3C-SiC (F-43m), B on C's site next to O on C's site, in its lowest form at each charge by DD-r²SCAN (remark: not checked against measurements) -> minimum principal component of the elastic dipole tensor, charge state +1, Fermi level at the valence band maximum (positive for expansion) 2.9 eV, intermediate principal value of the elastic dipole tensor (positive = expansive) for charge state +1, Fermi level at the VBM 3.8 eV, maximum eigenvalue of the elastic dipole tensor P<sub>ij</sub> for q = +1 and E<sub>F</sub> = E<sub>VBM</sub> (positive = expansive) 9.5 eV
ordered Hf<sub>0.5</sub>Zr<sub>0.5</sub>O<sub>2</sub> (Pc, No. 7), Hf-site Pt (PtHf), an ordered alloy, in its lowest form at each charge by DD-r²SCAN (remark: the supercell may bias an open shell's anisotropy; not checked against measurements) -> minimum principal component of the elastic dipole tensor, charge state +1, Fermi level at the valence band maximum (positive for expansion) -4.1 eV, intermediate principal value of the elastic dipole tensor (positive = expansive) for charge state +1, Fermi level at the VBM 3.7 eV, maximum eigenvalue of the elastic dipole tensor P<sub>ij</sub> for q = +1 and E<sub>F</sub> = E<sub>VBM</sub> (positive = expansive) 10.1 eV
monoclinic hafnium dioxide (P2<sub>1</sub>/c, No. 14), complex of a vacancy on the O sublattice and a vacancy on the O sublattice (VO–VO), in its lowest form at each charge by r2SCAN (remark: the supercell may bias an open shell's anisotropy; not checked against measurements) -> minimum principal component of the elastic dipole tensor, charge state +1, Fermi level at the valence band maximum (positive for expansion) -5.7 eV, intermediate principal value of the elastic dipole tensor (positive = expansive) for charge state +1, Fermi level at the VBM -4.2 eV, maximum eigenvalue of the elastic dipole tensor P<sub>ij</sub> for q = +1 and E<sub>F</sub> = E<sub>VBM</sub> (positive = expansive) -0.6 eV
gallium mononitride, B at an interstitial site (B<sub>i</sub>), in the lowest form on its migration path by r2SCAN (remark: a rival form or path lies close; not checked against measurements) -> minimum principal component of the elastic dipole tensor, charge state +1, Fermi level at the valence band maximum (positive for expansion) 11.3 eV, intermediate principal value of the elastic dipole tensor (positive = expansive) for charge state +1, Fermi level at the VBM 15.6 eV, maximum eigenvalue of the elastic dipole tensor P<sub>ij</sub> for q = +1 and E<sub>F</sub> = E<sub>VBM</sub> (positive = expansive) 25.4 eV
beta-trisilicon tetranitride, complex of Si-site Mg and a vacancy on the N sublattice (MgSi–VN), in its lowest form at each charge by r2SCAN (remark: not checked against measurements) -> minimum principal component of the elastic dipole tensor, charge state +1, Fermi level at the valence band maximum (positive for expansion) 13.0 eV, intermediate principal value of the elastic dipole tensor (positive = expansive) for charge state +1, Fermi level at the VBM 14.3 eV, maximum eigenvalue of the elastic dipole tensor P<sub>ij</sub> for q = +1 and E<sub>F</sub> = E<sub>VBM</sub> (positive = expansive) 23.1 eV
zinc monoselenide, H at an interstitial site (H<sub>i</sub>), in its lowest form at each charge by DD-r²SCAN (remark: not checked against measurements) -> minimum principal component of the elastic dipole tensor, charge state +1, Fermi level at the valence band maximum (positive for expansion) 5.6 eV, intermediate principal value of the elastic dipole tensor (positive = expansive) for charge state +1, Fermi level at the VBM 5.6 eV, maximum eigenvalue of the elastic dipole tensor P<sub>ij</sub> for q = +1 and E<sub>F</sub> = E<sub>VBM</sub> (positive = expansive) 8.0 eV
α-quartz SiO2 (P3221), interstitial Ir, in its lowest form at each charge by r2SCAN (remark: the supercell may bias an open shell's anisotropy; not checked against measurements) -> minimum principal component of the elastic dipole tensor, charge state +1, Fermi level at the valence band maximum (positive for expansion) 3.2 eV, intermediate principal value of the elastic dipole tensor (positive = expansive) for charge state +1, Fermi level at the VBM 4.3 eV, maximum eigenvalue of the elastic dipole tensor P<sub>ij</sub> for q = +1 and E<sub>F</sub> = E<sub>VBM</sub> (positive = expansive) 6.8 eV
aluminium nitride, Al-site Co (CoAl), in its lowest form at each charge by DD-r²SCAN (remark: not checked against measurements) -> lowest eigenvalue of the elastic dipole tensor in charge state 0 (positive for lattice expansion) 2.1 eV, P<sub>2</sub> (q = 0), elastic dipole tensor eigenvalue with P<sub>1</sub> ≤ P<sub>2</sub> ≤ P<sub>3</sub> (positive for expansion) 2.2 eV, largest principal value of the elastic dipole tensor in charge state 0 (positive for lattice expansion) 3.6 eV
cubic Y2O3 (Ia-3), F on O's site next to F on O's site, in its lowest form at each charge by DD-r²SCAN (remark: the pair may not be bound; not checked against measurements) -> minimum principal component of the elastic dipole tensor, charge state +2, Fermi level at the valence band maximum (positive for expansion) 1.3 eV, intermediate principal value of the elastic dipole tensor (positive = expansive) for charge state +2, Fermi level at the VBM 2.7 eV, maximum eigenvalue of the elastic dipole tensor P<sub>ij</sub> for q = +2 and E<sub>F</sub> = E<sub>VBM</sub> (positive = expansive) 3.1 eV
alpha-titanium, vacancy (VTi) by PBEsol (remark: this method missed its lab check) -> lowest eigenvalue of the elastic dipole tensor (positive for lattice expansion) -6.5 eV, intermediate eigenvalue of the elastic dipole tensor (positive for lattice expansion) -4.5 eV, largest principal value of the elastic dipole tensor (positive for lattice expansion) -4.5 eV
boron nitride (F-43m, No. 216), interstitial B (B<sub>i</sub>), in its lowest form at each charge by DD-r²SCAN (remark: not checked against measurements) -> lowest eigenvalue of the elastic dipole tensor in charge state 0 (positive for lattice expansion) 20.6 eV, P<sub>2</sub> (q = 0), elastic dipole tensor eigenvalue with P<sub>1</sub> ≤ P<sub>2</sub> ≤ P<sub>3</sub> (positive for expansion) 29.6 eV, largest principal value of the elastic dipole tensor in charge state 0 (positive for lattice expansion) 45.3 eV
monoclinic zirconium oxide, complex of O-site N and a vacancy on the O sublattice (NO–VO), in the lowest form on its migration path by r2SCAN (remark: a rival form or path lies close; not checked against measurements) -> minimum principal component of the elastic dipole tensor, charge state -1, Fermi level at the valence band maximum (positive for expansion) -0.9 eV, intermediate principal value of the elastic dipole tensor (positive = expansive) for charge state -1, Fermi level at the VBM 0.2 eV, maximum eigenvalue of the elastic dipole tensor P<sub>ij</sub> for q = -1 and E<sub>F</sub> = E<sub>VBM</sub> (positive = expansive) 5.7 eV